At the LDA level, a sheet of Sc2Ge2S5 [P-3m1] (2 layers) shows a valence band maximum below the vacuum level of 6.3 eV.
According to HSE06@PBE, the (001) surface of Na4SnS4 [P-421c] (3.5 Å film) has a valence band maximum below the vacuum level of 6.4 eV.
According to LDA, the (100) surface of MgZn4S5 [Imm2] (7.6 Å film) has a valence band maximum below the vacuum level of 6.3 eV.
According to PBE0@PBE, a (110)-oriented film of barium telluride (about 10 Å thick, with Pb for the outermost Ba) has a valence band maximum below the vacuum level of 6.0 eV.
According to HSE06@PBE, a sheet of AgAlCl4 [C2/m] (3 layers) has a valence band maximum below the vacuum level of 7.7 eV.
At the PBE level, the (100) surface of Na₂Ag₂OTe [Cmm2, no. 35] (8.2 Å film) shows a valence band maximum below the vacuum level of 3.7 eV.
At the PBEsol level, the (112̄0) surface of GaInAsSb [R3m, no. 160] (8.6 Å film) shows a valence band maximum below the vacuum level of 4.8 eV.
According to PBE0@PBE, the (0001) surface of β-germanium nitride [P6₃/m, no. 176] (6.2 Å film) has a valence band maximum below the vacuum level of 7.4 eV.
Experimentally, SiO2 (amorphous) has an ionisation energy of 9.4 eV. According to r2SCAN, the (100) surface of SiO2 [Pna21] (10.2 Å film) has a valence band maximum below the vacuum level of 7.2 eV.
According to HSE06, a nanosheet of SnGe₃S₂Se₆ (remark: doubtful) has a valence band maximum below the vacuum level of 6.2 eV.
At the PBEsol level, the (0001) surface of hexagonal lanthana (12.1 Å film) shows a valence band maximum below the vacuum level of 5.5 eV.
According to HSE06@PBE, the (010) surface of HgCaF₄ [Cmmm, no. 65] (11.1 Å film) has a valence band maximum below the vacuum level of 8.5 eV.
At the PBE level, the (112̄0) surface of In₅P₃AsSb [R3m, no. 160] (6.5 Å film) shows a valence band maximum below the vacuum level of 5.0 eV.
At the HSE06 level, the (110) surface of chalcopyrite lithium indium telluride (6.9 Å film) shows a valence band maximum below the vacuum level of 6.0 eV.
As measured, KF (Fm-3m) has an ionisation energy of 10.44 eV (photoelectric threshold). According to PBE+D4, the (001) surface of rock-salt potassium fluoride (13.6 Å film) has a valence band maximum below the vacuum level of 5.9 eV.
According to r2SCAN, the (101̄0) surface of SnGe₃ [P3̄m1, no. 164] (3.6 Å film, hydrogen-capped) has a valence band maximum below the vacuum level of 4.9 eV.
According to PBE, the (112̄0) surface of Zn₂AsI [P3m1, no. 156] (8.3 Å film) has a valence band maximum below the vacuum level of 5.2 eV.
At the PBE level, the (100) surface of LiSiNO [Pca2₁, no. 29] (5.2 Å film) shows a valence band maximum below the vacuum level of 5.8 eV.
At the PBE0@PBE level, a nanosheet of GaInSe₂ [P3m1, no. 156] (1 layer) (remark: doubtful) shows a valence band maximum below the vacuum level of 6.7 eV.
At the WC level, the (010) surface of Al₂Sc₃N₅ [Immm, no. 71] (8.8 Å film) shows a valence band maximum below the vacuum level of 3.8 eV.
At the r2SCAN+rVV10 level, the (11-20) surface of Cd2SSe [R3m] (8.6 Å film) shows a valence band maximum below the vacuum level of 6.1 eV.
At the PW91 level, the (010) surface of InGaN2 [Cm] (5.0 Å film) shows a valence band maximum below the vacuum level of 5.3 eV.
At the r2SCAN level, the (112̄0) surface of In₃P₂As [P3m1, no. 156] (10.5 Å film) shows a valence band maximum below the vacuum level of 5.3 eV.
According to SCAN, a neutral Bi-on-Sb antisite in a sheet of BiSbTe3 (20-atom cell) has a valence band maximum below the vacuum level of 5.4 eV.